First-principles data

DLPNO-CCSD(T)/CBS//B3LYP-D4 plus ωB97M-V/SMD solvation predicts that the rupture of the Si–N linkage upon OH⁻ attack on SiF3–NHSiH3 (a molecular model of silicon nitride) in aqueous media (3 further explicit waters, etchant at 1 mol/L, associative path) (remark: this method missed its lab check) has a relative Gibbs energy of TS4 (Si-N bond breaking, 25 °C, separated reactants set to zero) of -37.2 kJ/mol and a ΔG(separated reactants → product complex) at 25 °C of -91.3 kJ/mol. r2SCAN-D4/SMD//B3LYP-D4 predicts that the breaking of the Si-O bond in a cluster model of SiO2, SiF3-OSi(OSiH3)3, on reaction with HF in the aqueous phase (3 further explicit waters, etchant at 1 mol/L, associative path) (remark: this method missed its lab check) has a TS4 free energy referenced to the infinitely separated reactants (Si–O bond rupture and H transfer, 25 °C) of 19.9 kJ/mol and a ΔG(separated reactants → product complex) at 25 °C of 2.3 kJ/mol. PBE0-D3(BJ)/SMD//B3LYP-D4 predicts that the aqueous reaction in which F⁻ breaks the Ge-Ge bond of the Ge model cluster GeH(OH)2-GeH3 (3 further explicit waters, etchant at 1 mol/L, associative path) (remark: this method missed its lab check) has a relative Gibbs energy of TS4 (hydrogen transfer, 25 °C, separated reactants taken as zero) of 116.6 kJ/mol and a ΔG(separated reactants → product complex) at 25 °C of 39.1 kJ/mol. ωB97M-V/C-PCM//B3LYP-D4 predicts that Si–Si bond cleavage in the silicon cluster model Si(SiH3)F2-SiH3 by HF2⁻ in the presence of NH4⁺ in aqueous solution (3 further explicit waters, etchant at 1 mol/L, its parts already together, associative path) (remark: this method missed its lab check; in ωB97M-V/SMD it lies below a neighboring minimum, so is no barrier from that side) has a ΔG_TS4 relative to the sum of the isolated reactants (transfer of 2 H, T = 25 °C) of 47.8 kJ/mol. r2SCAN-D4/SMD//B3LYP-D4 gives the breaking of the Zr-O bond in a cluster model of ZrO2, Zr(OH)3-OZr(OH)3, on reaction with H3PO4 in the aqueous phase (3 further explicit waters, etchant at 1 mol/L, a path on which the metal first binds the new group) (remark: this method missed its lab check; no saddle was found, so a constrained structure stands in for it; includes the metal's uptake of water; the metal may hold too few waters; forms with a further bridge, which can be much lower, were left out) a relative Gibbs energy of TS4 (Zr-O bond breaking, 25 °C, separated reactants set to zero) of -70.1 kJ/mol. LC-ωPBE-D3(BJ)/SMD//B3LYP-D4 predicts that the ethylenediamine-mediated aqueous-phase reaction of H2O with the silicon cluster model Si(OH)3-SiH3 that breaks the Si–Si bond (3 further explicit waters, etchant at 1 mol/L, associative path) (remark: this method missed its lab check) has a relative Gibbs energy of TS4 (hydrogen transfer, 25 °C, separated reactants taken as zero) of 17.7 kJ/mol and a ΔG(separated reactants → product complex) at 25 °C of -104.1 kJ/mol. r2SCAN-D4/SMD//B3LYP-D4 gives the aqueous cleavage of the Si-N bond of SiF3-NHSiH3 (a cluster model of silicon nitride) by F⁻ (3 further explicit waters, etchant at 1 mol/L, associative path) (remark: this method missed its lab check) a relative Gibbs energy of TS4 (Si-N bond breaking, 25 °C, separated reactants set to zero) of -37.5 kJ/mol and a ΔG(separated reactants → product complex) at 25 °C of -56.5 kJ/mol. ωB97M-V/C-PCM//B3LYP-D4 predicts that the aqueous cleavage of the B-N bond of B(NH2)(OH)-NHB(NH2)2 (a cluster model of boron nitride) by HF2⁻ (3 further explicit waters, etchant at 1 mol/L, associative path) (remark: this method missed its lab check) has a relative Gibbs energy of TS4 (B-N bond breaking, 25 °C, separated reactants set to zero) of 38.6 kJ/mol and a ΔG(separated reactants → product complex) at 25 °C of -19.0 kJ/mol. r2SCAN-D4/SMD//B3LYP-D4 gives the reaction of the F⁻ anion with SiF3–OSi(OH)3 (model compound for SiO2) that cleaves the Si–O linkage in water (3 further explicit waters, etchant at 1 mol/L, associative path) (remark: this method missed its lab check) a relative Gibbs energy of TS4 (Si-O bond breaking, 25 °C, separated reactants set to zero) of -15.1 kJ/mol and a ΔG(separated reactants → product complex) at 25 °C of -33.5 kJ/mol.